Computed values

Task: estimate the PBEsol result for Mn₂NbZrGe₂ in P4mm, No. 99.
Answer: net spin moment 0.66 μ_B/atom

Q: What does PBEsol+SOC give for CoCu₄Si₂S₇ in C2, No. 5 (remark: not the ground state)?
A: The net spin moment is 0.21 μ_B/atom.

Q: What does PBEsol give for CdMnSSe in Pmm2 (spins alternating (110) planes)?
A: The net spin moment is 0.00 μ_B/atom.

Q: What does PBEsol give for MnPt7 in I4/mmm?
A: The net spin moment is 0.57 μ_B/atom.

Task: estimate the HSE06 result for PuO in R3̄m, No. 166 (+0.8% uniaxial strain along [1-100]) (remark: doubtful: the cells may be in different spin or electronic states, so their differences needn't come from the stated change).
Answer: net spin moment 0.01 μ_B/atom

Q: What does HSEsol give for Cu₂Gd in Imma, No. 74?
A: The net spin moment is 2.48 μ_B/atom.

Q: What does PBEsol give for PdCo₉Fe₂ in P3m1, No. 156 (+1% uniaxial strain along [0001])?
A: The net spin moment is 1.65 μ_B/atom.

Q: What does WC give for CsCl-type PdMn (-1% biaxial strain in the (111) plane) (remark: not the ground state)?
A: The net spin moment is 2.17 μ_B/atom.

Q: What does PBEsol give for In₂Fe₆N in P4/mmm, No. 123 (remark: doubtful)?
A: The net spin moment is 1.03 μ_B/atom.

Task: estimate the PBEsol result for perovskite VSrO₃ (+6.75% shear strain between [110] and [001]) (remark: doubtful: the k-mesh, or the interpolation on it, may be too coarse).
Answer: net spin moment 0.07 μ_B/atom

Q: What does PBEsol give for Fe3Co4Pt3 in P3m1?
A: The net spin moment is 1.58 μ_B/atom.

Q: What does N12 give for IrFeMn₄Ta₂ in Pm, No. 6 (remark: not the ground state)?
A: The net spin moment is 0.59 μ_B/atom.

Task: estimate the HSE06 result for Ni₃Mn₃Y₅Mg in Imm2, No. 44 (on the lattice of MgSc5Mn3Ni3).
Answer: net spin moment 1.18 μ_B/atom

Q: What does rev-vdW-DF2 give for MnMg₂Cl₆ in C2/m, No. 12 (spins alternating (010) planes)?
A: The net spin moment is 0.00 μ_B/atom.

Task: estimate the r2SCAN result for Mn₆HgTe₇ in I4̄m2, No. 119.
Answer: net spin moment 2.14 μ_B/atom

Task: estimate the HSE06 result for MnTe₂ in Cmce, No. 64 (+1.6% biaxial strain in the (001) plane).
Answer: net spin moment 1.05 μ_B/atom